Q: What does WC give for aluminum at the germanium position (Al_Ge) in a sheet of SnGeSSe₃ (16.7% Al) (remark: doubtful)?
A: The electron work function is 6.04 eV.

Task: estimate the PBEsol result for BiSc2SbSe2Te4 [Pm] (remark: doubtful: it includes the strain energy of another functional's geometry).
Answer: ΔEf -0.72 eV per atom

Task: estimate the PBE+D3(BJ) result for a two-dimensional structure of monoclinic ordered Hf₀.₇₅Zr₀.₂₅Se₂ [C2/m, no. 12] (1 layer).
Answer: electron affinity 5.03 eV

Q: What does PW91 give for the (0001) surface of alpha-quartz GeO2 [P3121] (13.4 Å film)?
A: The electron affinity is 5.21 eV.

Q: What does PBE+D3(BJ) give for a neutral tellurium vacancy (V_Te) (site 2 of 4) in monoclinic BiSbSeTe₂ [Cm, no. 8] (30-atom cell)?
A: The average displacement of first-nearest-neighbor atoms away from the defect site is -0.163 Å and the largest displacement of a host atom is 0.250 Å.

Q: What does PBE give for trigonal HfGe [P3̄m1, no. 164]?
A: The unit-cell parameter a is 3.527 Å and the lattice parameter c is 7.636 Å.

Q: What does PBE0@PBE give for the (001) surface of LaNbO4 [I41/a] (5.7 Å film)?
A: The electron affinity is 1.35 eV.

Q: What does RPBE+D3 give for the (010) face of monoclinic Sb₂SeTe₂ [Cm, no. 8] (8.4 Å film)?
A: The E_vac − E_VBM is 4.60 eV.

Task: estimate the PET-OMat-S (machine-learned potential) result for monoclinic Sc₂Nb₂AuAg [Cm, no. 8].
Answer: Hill-averaged shear modulus GH 33.97 GPa and Young's modulus (Voigt–Reuss–Hill average) 91.79 GPa

Task: estimate the PBEsol result for the (001) face of orthorhombic Ag₂Cd [Immm, no. 71] (4.5 Å film).
Answer: DOS within ~0.2 eV of EF 0.329 states/eV per atom

Q: What does LAK give for a neutral molybdenum vacancy (V_Mo) (site 2 of 2) in hexagonal MoN [P6₃/mmc, no. 194] (32-atom cell)?
A: The DOS within ~0.4 eV of EF is 0.378 states/eV per atom.

Q: What does optB88-vdW give for orthorhombic Ru₂PtNi [Pmmm, no. 47]?
A: The DOS within ~0.2 eV of EF is 1.538 states/eV per atom and the mean Fermi velocity ⟨vF⟩ is 2.825 10⁵ m/s.

Q: What does PBE give for antimony at the germanium position (Sb_Ge) in orthorhombic ordered TiSi₀.₇₅Ge₀.₂₅ [Fmmm, no. 69] (1 in 4)?
A: The DOS within ~0.4 eV of EF is 0.665 states/eV per atom.

Q: What does GLLB-SC give for a two-dimensional structure of orthorhombic ordered W₀.₅Mo₀.₅Se₂ [Pmmn, no. 59] (1 layer) (remark: doubtful)?
A: The electron effective mass is 0.48 mₑ.

Task: estimate the r²SCAN result for a two-dimensional structure of ZrSn₂Se₃S₃.
Answer: hole effective mass (harmonic mean over directions) 0.342 mₑ and E_mix (reference: ZrSn₂S₆ and ZrSn₂Se₆ sheets of the same type) -5.530 meV/atom

Task: estimate the r²SCAN result for rhombohedral IrPt [R3̄m, no. 166].
Answer: DOS within ~0.4 eV of EF 1.259 states/eV per atom